According to BEEF-vdW, an Al-on-Zn substitution in BaZnGe3 (space group #107) (1-in-5 replacement) (remark: doubtful: it includes the strain energy of another functional's geometry) has a substitutional energy of 0.08 eV. According to r²SCAN, N substituting for C (site 2 of 6) in Hf3Ta2NbC6 (space group Pmm2) (8.33% N) has a density of states within about 0.4 eV of the Fermi energy of 0.215 states/eV per atom.